{"formula": "cubic W (tungsten)", "sg": "Im-3m, no. 229", "case": "randomly distributed substitutional Mo on W sites, 12.0 defects per 100 lattice sites, static lattice, directionally averaged", "xc": "r²SCAN + Kubo-Greenwood on PBEsol geometries", "remark": "the extrapolation to zero broadening is over 20% unsure; spin-orbit coupling, which is left out, would probably raise it", "electrical resistivity in the T → 0 limit [uOhm cm]": 0.81, "residual resistivity per unit defect concentration [μΩ cm per % of sites]": 0.068}
{"formula": "reaction 5 MoO2Cl2(g) + 18 SiH3N(CH3)2(g) → Mo5Si3(s) + 18 HN(CH3)2(g) + 5 SiCl2(g) + 10 SiO(g) + 18 H2(g)", "xc": "optB88-vdW//rev-vdW-DF2", "remark": "this method missed its lab check, putting depositions too far uphill", "ΔE_rxn (electronic) [eV]": 17.66, "Gibbs free energy of reaction at 200 °C and 1 bar partial pressure of each gas [eV]": 0.56, "Gibbs free energy of reaction at 300 °C and 1 bar partial pressure of each gas [eV]": -2.96, "Gibbs free energy of reaction at 400 °C and 1 bar partial pressure of each gas [eV]": -6.47}
{"formula": "cubic NiSi2 (nickel disilicide)", "sg": "Fm-3m, no. 225", "case": "randomly distributed substitutional W on Ni sites, Ni-site fraction 36%, overall site fraction 12.1/100", "xc": "DFT-PBEsol", "remark": "many defects may have changed form on relaxing; a cell changed shape, which a film might not allow; not fully relaxed", "density ρ [g/cc]": 6.35, "volume change relative to the perfect crystal with the same number of lattice sites (uncertainty at least 0.5 percentage points) [%]": 7.0}
{"formula": "F-43m BAs host with carbon incorporated at 1.56% of the boron lattice positions (5.7×10²⁰ cm⁻³)", "case": "neutral dopants arranged periodically, fixed undoped r2SCAN cell, without spin-orbit interaction", "xc": "TASK on r²SCAN geometries", "remark": "not checked against measurements; its carriers are neither clearly free nor bound", "electron–dopant scattering potential (rms matrix element × cell volume) for states 0.66 Å⁻¹ apart and 0.01 eV from the band edge [eV Å³]": 89}